single Mg atom on freestanding monolayer h-BN with a tetravacancy (one B and its three nearest neighbours missing) by RPBE on r2SCAN+rVV10 geometries (remark: the same calculation in r2SCAN+rVV10 missed its lab check) -> E$_{bind}$ at the most favourable binding site, free-atom reference, positive when bound -0.05 eV, transition-state energy for penetration relative to the free atom 1.10 eV, energy of the lowest-energy site referenced to the adatom on the pristine sheet 0.00 eV, energy at the top of the pass-through path measured from the adatom state on the pristine monolayer 1.04 eV
cubic Al in #225, Mo-N pair (Mo on Al's site and interstitial N), 108-site supercell by r2SCAN (remark: not checked against measurements; the interaction reaches far, so further shells and periodic images may matter; may not be converged with the k-mesh) -> E$_{b}$ of the most stable configuration found (E$_{b}$ > 0 for attraction) 0.112 eV
one In atom on free-standing monolayer GaS with one S vacancy in the upper face by rev-vdW-DF2 on r2SCAN+rVV10 geometries (remark: the same calculation in r2SCAN+rVV10 missed its lab check) -> E$_{bind}$ at the most favourable binding site, free-atom reference, positive when bound 1.77 eV, transition-state energy for penetration relative to the free atom 0.77 eV, energy of the lowest-energy site referenced to the adatom on the pristine sheet -0.85 eV, energy at the top of the pass-through path measured from the adatom state on the pristine monolayer 1.69 eV
one potassium atom on an unsupported, defect-free monolayer of 1H-MoSe$_{2}$ by r2SCAN+rVV10 (remark: this method missed its lab check) -> E$_{bind}$ at the most favourable binding site, free-atom reference, positive when bound 1.61 eV, transition-state energy for penetration relative to the free atom 6.39 eV, energy relative to bulk K at its deepest site -0.69 eV, formation energy of the pass-through transition state, referenced to bulk K 7.31 eV
cubic Cu in #225, W-O pair (W on Cu's site and interstitial O), 108-site supercell, 4.11 Å apart, sharing 1 host neighbour, O beside 6 Cu by r2SCAN (remark: not checked against measurements) -> binding energy (positive for attraction) 0.068 eV
lone manganese adatom on suspended monolayer graphene with a subnanometre pore of one missing C6 ring, its 6 rim atoms replaced by nitrogen by r2SCAN+rVV10 (remark: this method missed its lab check) -> E$_{bind}$ at the most favourable binding site, free-atom reference, positive when bound 4.48 eV, energy relative to bulk Mn at its deepest site -1.03 eV, energy of the lowest-energy site referenced to the adatom on the pristine sheet -4.07 eV
one Ir atom on free-standing monolayer 1H-MoS2 with Re in place of one Mo by r2SCAN+rVV10 (remark: this method missed its lab check) -> E$_{bind}$ at the most favourable binding site, free-atom reference, positive when bound 4.31 eV, transition-state energy for penetration relative to the free atom -0.97 eV, energy relative to bulk Ir at its deepest site 3.27 eV, formation energy of the pass-through transition state, referenced to bulk Ir 6.62 eV, energy of the lowest-energy site referenced to the adatom on the pristine sheet -1.11 eV, energy at the top of the pass-through path measured from the adatom state on the pristine monolayer 2.23 eV
single Ti atom on suspended single-layer GaSe with one V_Se in the top face by HSE06+rVV10 on r2SCAN+rVV10 geometries (remark: the same calculation in r2SCAN+rVV10 missed its lab check; a lower state that displaces an atom of the sheet isn't counted) -> E$_{bind}$ at the most favourable binding site, free-atom reference, positive when bound 4.29 eV, energy of the lowest-energy site referenced to the adatom on the pristine sheet -3.28 eV
Nb/1H-WS$_{2}$ free-standing monolayer with one S2 double vacancy, both S atoms of a column removed (one Nb atom) by r2SCAN+rVV10 (remark: this method missed its lab check) -> E$_{bind}$ at the most favourable binding site, free-atom reference, positive when bound 4.90 eV, transition-state energy for penetration relative to the free atom -0.74 eV, energy relative to bulk Nb at its deepest site 1.87 eV, formation energy of the pass-through transition state, referenced to bulk Nb 6.02 eV, energy of the lowest-energy site referenced to the adatom on the pristine sheet -2.83 eV, energy at the top of the pass-through path measured from the adatom state on the pristine monolayer 1.33 eV
one Li atom on free-standing monolayer 1H-WSe2 with two neighbouring empty Se columns by rev-vdW-DF2 on r2SCAN+rVV10 geometries (remark: the same calculation in r2SCAN+rVV10 missed its lab check) -> E$_{bind}$ at the most favourable binding site, free-atom reference, positive when bound 2.12 eV, transition-state energy for penetration relative to the free atom -0.89 eV, energy of the lowest-energy site referenced to the adatom on the pristine sheet -1.09 eV, energy at the top of the pass-through path measured from the adatom state on the pristine monolayer 0.14 eV
single Mg atom on freestanding graphene with an alternating N/O-substituted divacancy of 4 rim atoms by r2SCAN+rVV10 (remark: this method missed its lab check) -> E$_{bind}$ at the most favourable binding site, free-atom reference, positive when bound 3.48 eV, energy relative to bulk Mg at its deepest site -1.67 eV, energy of the lowest-energy site referenced to the adatom on the pristine sheet -3.34 eV
Rh adatom on suspended single-layer 1H-MoS$_{2}$ with a single Re_Mo substitution by HSE06+rVV10 on r2SCAN+rVV10 geometries (remark: the same calculation in r2SCAN+rVV10 missed its lab check) -> E$_{bind}$ at the most favourable binding site, free-atom reference, positive when bound 3.55 eV, transition-state energy for penetration relative to the free atom 0.33 eV, energy of the lowest-energy site referenced to the adatom on the pristine sheet -0.91 eV, energy at the top of the pass-through path measured from the adatom state on the pristine monolayer 2.97 eV